Crystal & Space group & System & Theory & Result & experimental value \\
\hline
RaPtO2 & No. 63 & - & r²SCAN & formation energy -1.70 eV/atom & - \\
AcSi2H & No. 156 & - & r²SCAN & total magnetic moment per atom 0.00 Bohr magnetons per atom & - \\
Na5AgTe3 & I-4m2 & element: Ag & PBEsol, harmonic & lowest non-acoustic phonon frequency at Γ using the PBEsol functional (negative values denote imaginary modes) 42 1/cm; ω_max(Γ) (PBEsol, no NAC) 197 1/cm; lowest cell-doubling zone-boundary phonon frequency from PBEsol (imaginary frequencies given as negative) 24 1/cm; most negative imaginary-mode wavenumber calculated with the PBEsol functional (0 if none) 0 1/cm; maximum phonon frequency (PBEsol) 202 1/cm; PBEsol mean phonon frequency ⟨ω⟩ 115 1/cm & - \\
GaSbO4 & No. 14 & - & HSE & calculated electronic band gap 3.20 eV & - \\
CaGaGe & P63/mmc & - & r2SCAN, from the optical spectrum & free-carrier plasma frequency ωp 2.27 eV & - \\
ZnIn4SeS4 & No. 160 & - & r2SCAN+rVV10 & formation energy -0.67 eV/atom & - \\
La5Mg & No. 155 & - & PBEsol with the coupling to phonons & Sommerfeld coefficient 33.63 mJ/(mol K²) & - \\
BNH2 & R3m & - & r2SCAN+rVV10 & D_calc 1.82 g/cm³; energy above the convex hull of competing phases 39 meV atom⁻¹; cohesive energy of the solid 4.61 eV/atom & BNH2 (tetragonal, P41212): density 1.115 g/cm³ (115 K, calculated from lattice parameters) \\
CaMgCd4 & No. 191 & - & r²SCAN & hyperbolic bandwidth 0.00 eV; CIELAB chroma C*ab 1; lightness index L* 89; a* -1; b* value -1; plasma energy (minimum over polarisation directions) 6.24 eV & - \\
PdGaAl & No. 216 & - & r²SCAN & solar absorptivity of a planar surface 19 %; −Re(ε)/Im(ε) at a wavelength of 633 nm 4.41; optical reflectivity at a wavelength of 633 nm 90 %; visible light transmission (VLT) at 10 nm film thickness 57 %; reflectance difference between polarizations at 633 nm 0 points; ratio of the second-largest to the largest principal plasma energy 1 & - \\
Ag3AuS2 & I4132 & - & r²SCAN & D_calc 8.32 g/cm³; cohesive energy of the solid 3.12 eV/atom & Ag3AuS2 (uytenbogaardtite, R-3c): density 8.3 g/cm³ \\
Lu2RuZn & P4/mmm & - & anisotropic Eliashberg theory in PBEsol & superconducting transition temperature from anisotropic Eliashberg theory 0.2 K & - \\
wurtzite BeS & - & - & HSE & total magnetic moment per atom 0.00 Bohr magnetons per atom & - \\
CaMgPb2 & No. 225 & compare: mixture & PBEsol against the same mixture & formation energy with respect to competing phases (PBEsol) 53 meV atom⁻¹ & - \\
KTaSe2 & No. 194 & - & HSE & formation energy -1.05 eV/atom & - \\
Sr5PdCd4 & No. 83 & - & GGA-PBEsol & D_calc 5.53 g/cm³; electronic DOS g(EF) 0.70 per eV per atom & - \\
Na2CO3 & No. 9 & - & PBE0 & formation energy -1.80 eV/atom & Na2CO3 (C2/m): formation enthalpy -1131 kJ/mol (298 K) \\
Mg9Sc2O9N2 & No. 139 & - & r²SCAN & D_calc 3.70 g/cm³; cohesive energy of the solid 5.45 eV/atom & - \\
ScHf2Os3Si3 & No. 38 & - & r2SCAN+rVV10, from the Fermi surface & average plasma frequency ωp 3.95 eV & - \\
Li5MgSiP & No. 187 & - & r²SCAN & total magnetic moment per atom 0.00 Bohr magnetons per atom & - \\
ScNiAsH & P3m1 & - & GGA-PBE & total magnetic moment per atom 0.00 Bohr magnetons per atom & - \\
TiWB2 & No. 51 & - & r²SCAN & D_calc 10.24 g/cm³; energy above the convex hull of competing phases 47 meV atom⁻¹; cohesive energy of the solid 7.05 eV/atom; electronic DOS g(EF) 0.17 per eV per atom & - \\
NbOBrF & No. 44 & - & a switching path (energies and Berry phases in r2SCAN+rVV10) & ideal polarisation reversal field 1.0 MV/cm & - \\
ScMo3C4 & No. 221 & - & GGA-PBE & total magnetic moment per atom 0.00 Bohr magnetons per atom & - \\
Pb3TeSe2 & P-3m1 & - & r2SCAN+rVV10 & D_calc 8.21 g/cm³; energy above the convex hull of competing phases 7 meV atom⁻¹; cohesive energy of the solid 3.47 eV/atom & - \\
CaPd2Cd2 & I4/mmm & - & r²SCAN & calculated electronic band gap 0.00 eV & - \\
K4ZnP2 & No. 166 & - & G₀W₀@r2SCAN (with r2SCAN's spin-orbit coupling added) & calculated direct QP gap (G₀W₀+SOC) 2.25 eV; calculated direct QP gap minus fundamental QP gap (G_0W_0, SOC included) 0.06 eV & - \\
Mg3Hg2Ga & Pmma & - & r²SCAN & D_calc 7.55 g/cm³; energy above the convex hull of competing phases 26 meV atom⁻¹; cohesive energy of the solid 1.66 eV/atom; electronic DOS g(EF) 0.31 per eV per atom & - \\
SrMg4Sb2Te2 & No. 164 & - & r²SCAN & electron DOS mass 1.10 mₑ; lowest eigenvalue of the electron effective-mass tensor at the r2SCAN level 0.28 mₑ; r²SCAN conduction-band effective mass in the heavy-mass direction 1.11 mₑ; vertical energy gap from the conduction band edge to the next band up 0.31 eV; hole density-of-states effective mass 2.17 mₑ; effective hole mass mh* along the direction of smallest mass 0.70 mₑ & - \\
tetragonal zircon BiVO4 & I41/amd & gap: own, wavelength: 589, thickness: 500 & r2SCAN with independent particles and r2SCAN's gap & spread in the absorption edge across light polarizations 0.14 eV; α at λ = 589 nm 0.00 per μm; maximum theoretical power conversion efficiency (PCE) of a solar absorber layer 500 nm thick 6.1 %; ion-clamped dielectric constant within the independent-particle approximation (IPA) 5.80; reciprocal dispersive power 9.0 & - \\
TlPbTe2F2 & No. 99 & - & a learned potential, on a structure that the potential relaxed and DFT didn't & volume after relaxation with a machine-learning interatomic potential instead of DFT 26.55 Å^3/atom; E_f (MLIP energy and geometry, not DFT-relaxed) -1.153 eV/atom; energy relative to competing phases from a machine-learning potential, on a geometry optimized with the potential but not with DFT 89 meV atom⁻¹ & - \\
Cs2Au & No. 62 & - & GGA-PBE & total magnetic moment per atom 0.00 Bohr magnetons per atom & - \\